{"formula": "single-layer MoSe₂ in contact with Cd(0001)", "xc": "r2SCAN+rVV10", "unrelaxed work of separation [J/m²]": 0.458, "spacing [Å]": 3.24, "work function of the contact [eV]": 3.85, "change of vacuum level on adding the sheet [eV]": 0.348}
{"formula": "single-layer arsenene in contact with Ga(010)", "xc": "r2SCAN+rVV10", "remark": "the sheet didn't stay whole", "unrelaxed work of separation [J/m²]": 1.27, "spacing [Å]": 2.39, "work function of the contact [eV]": 4.91, "change of vacuum level on adding the sheet [eV]": -0.625}